{"formula": "Al2Sc2Zn(100) slab", "sg": "P4/mbm", "case": "13.1 Å slab", "xc": "HSE06", "theoretical VBM–CBM gap [eV]": 0.0}
{"formula": "As3Ba", "sg": "C2/m", "xc": "revTPSS", "remark": "doubtful: it includes the strain energy of another functional's geometry", "E_form [eV/atom]": -0.7}
{"formula": "LaO4Sb(001) slab", "sg": "I41/a", "case": "8.7 Å slab", "xc": "MACE-MPA-0 (machine-learned potential)", "surface energy [J/m²]": 0.7}
{"formula": "BaH2TeO2F4", "sg": "Pmn21", "case": "(100) surface, 12.3 Å film", "xc": "r2SCAN", "surface energy [J/m²]": 0.2}
{"formula": "Mg6NiO8", "sg": "Fm-3m", "case": "neutral Ni_Mg defect, cell size N_atoms = 30", "xc": "PBEsol", "total spin magnetic moment of the cell [μ_B]": 2, "maximum local spin moment [μ_B]": 1.551}
{"formula": "SSe6TeZr4", "sg": "Pm", "xc": "LDA", "remark": "doubtful: it includes the strain energy of another functional's geometry", "enthalpy of mixing ΔH_mix from the Pmn21 end members Zr2SSe3 and Zr2TeSe3 [meV/atom]": 0.160}
{"formula": "Ti3Ir2Pt", "case": "(101) film, about 11 Å thick ({301} on the underlying tetragonal axes), with Rh for the outermost Ir", "xc": "HSE06", "DOS within ~0.2 eV of E_F [states/eV per atom]": 0.472}
{"formula": "Ca2Ga7Ge", "sg": "P-4m2", "case": "neutral Ga vacancy (site 3 of 5), 30-atom cell", "xc": "HSE06", "DOS within ~0.4 eV of E_F [states/eV per atom]": 0.251}
{"formula": "LaPdPt2Si2", "sg": "C2/m", "case": "Al_Pt defect, 1 in every 8 substituted", "xc": "HSE06", "DOS within ~0.4 eV of E_F [states/eV per atom]": 0.355}
{"formula": "TiP2S6", "sg": "R3", "xc": "PET-MAD-S 1.6+D3(BJ) (machine-learned potential)", "E_form [eV/atom]": -0.8}
{"formula": "Ba3Mg8Sr", "sg": "R3m", "case": "neutral V_Sr defect, cell size N_atoms = 48", "xc": "PBEsol", "mean outward displacement of first-shell atoms from the defect site [Å]": -0.003, "largest displacement of a host atom [Å]": 0.240}
{"formula": "AlAsGa5N5", "sg": "Cm", "xc": "HSEsol", "DOS within ~0.4 eV of E_F [states/eV per atom]": 0.026}
{"formula": "Al3As7Ga3In", "sg": "R3m", "case": "neutral As_Al defect (site 3 of 3), 42-atom simulation cell, with respect to the elemental phases", "xc": "HSE06", "remark": "doubtful: it includes the strain energy of another functional's geometry", "E_form [eV]": 2.7}
{"formula": "Mn5Ni6Pt", "sg": "Pmmm", "case": "neutral V_Ni defect (next to 8 Mn and 4 Ni), cell size N_atoms = 24", "xc": "HSE06", "total spin magnetic moment of the cell [μ_B]": 47.85, "maximum local spin moment [μ_B]": 4.027}
{"formula": "AgAl7", "sg": "R-3m", "case": "neutral Al vacancy (site 2 of 4), 32-atom cell", "xc": "r2SCAN", "DOS within ~0.4 eV of E_F [states/eV per atom]": 0.356}
{"formula": "AgF12P2", "sg": "P-1", "case": "sheet, 1L", "xc": "PET-MAD-S 1.6 (machine-learned potential)", "remark": "doubtful: it includes the strain energy of another functional's geometry", "E_form [eV/atom]": -2.5}
{"formula": "CaHf4S8", "sg": "R-3m", "case": "Mo_Hf defect (site 1 of 2), 1 in every 8 substituted", "xc": "r2SCAN", "remark": "doubtful", "substitution energy E_sub [eV]": 2.9}
{"formula": "BiPd2(110) slab", "sg": "Cmc21", "case": "10.1 Å slab", "xc": "r2SCAN+SOC", "remark": "doubtful: it includes the strain energy of another functional's geometry", "surface energy [J/m²]": 0.5}
{"formula": "Ru4Rh", "sg": "P-3m1", "case": "(0001) surface, 21.3 Å film", "xc": "r2SCAN", "surface energy [J/m²]": 2.2}
{"formula": "AlCu2Y3(110) slab", "sg": "P4/mmm", "case": "9.7 Å slab", "xc": "r2SCAN", "mean nearest-neighbour distance [Å]": 2.862, "film thickness t from the outermost nuclear positions [Å]": 7.576, "minimum interatomic distance [Å]": 2.787}
{"formula": "FeZn2(001) slab", "sg": "Cmcm", "case": "4.2 Å slab", "xc": "PBEsol", "surface energy [J/m²]": 1.4}
{"formula": "As3Ga5Sb2(100) slab", "sg": "I-4m2", "case": "6.2 Å slab", "measured": "GaAs0.6Sb0.4 (alloy, F-43m): band gap 0.95 eV (298 K, E0 transition; flash-evaporated films and bulk samples, optical measurement)", "xc": "HSE06", "theoretical min. direct gap [eV]": 0.907}
{"formula": "Ge3Mg4Sr", "sg": "P4/mmm", "case": "neutral V_Ge defect (8-fold site), cell size N_atoms = 32", "xc": "HSE06", "DOS within ~0.4 eV of E_F [states/eV per atom]": 0.197}
{"formula": "AlNiPdTi(110) slab", "sg": "F-43m", "case": "6.4 Å slab", "xc": "PBEsol", "remark": "doubtful", "DOS within ~0.2 eV of E_F [states/eV per atom]": 0.622}